DFT results

Zr diffusion along the Σ9 (221)[1-10] symmetric tilt grain boundary in fcc Cu | r2SCAN meta-GGA (remark: this method missed its lab check) | migration barrier of the pair of substitutional Zr and a vacancy on Cu sites (along [1-10]) 0.92 eV | migration barrier of the Zr interstitial or interstitialcy (along [11-4]) 1.15 eV